Simulation summary

compound  case  theory  remark  NQCC C_Q for ¹⁷O [MHz]
amorphous oxide with a metal composition of In:Ga:Zn = 1:3:2  O atom (bonded to 1 In and 2 Ga; 2.83 Å from the defect) at interstitial H (charge -1; as H on metal; nearest metals Ga at 1.6 Å, Zn at 1.8 Å, Ga at 3.1 Å, In at 3.2 Å and Ga at 3.3 Å)  HSE06 on r2SCAN geometries  such values missed their lab check; a learned potential made the glass; usually not the lowest form at this charge  5.32
indium gallium oxide (amorphous, 1 In per 2 Ga)  O atom (bonded to 3 In and 1 Ga; 3.24 Å from the defect) at interstitial H (charge +1; as a hydroxyl; nearest metals In at 2.5 Å, In at 2.5 Å, In at 2.7 Å, Ga at 2.7 Å and Ga at 2.7 Å)  LAK on r2SCAN geometries  such values missed their lab check; a learned potential made the glass  -1.80
amorphous oxide with a metal composition of In:Ga:Zn = 2:1:2  O atom (bonded to 1 In, 1 Ga and 2 Zn at 1.88 to 2.27 Å), melt-quench model no. 5, without defects  r2SCAN with semicore states  such values missed their lab check; a learned potential made the glass; the sign means little, as η is near 1  -2.58
amorphous oxide with a metal composition of In:Ga:Zn = 5:1:3  O atom (bonded to 3 In; to 4 In without the defect; 1.81 Å from the defect) at an O vacancy (charge +2; the missing O was bonded to 2 In and 1 Ga; nearest metals In at 1.4 Å, In at 2.5 Å, Zn at 2.9 Å, Ga at 3.0 Å and Zn at 3.3 Å)  HSE06 on r2SCAN geometries  such values missed their lab check; a learned potential made the glass; includes a lasting rearrangement of the glass  5.62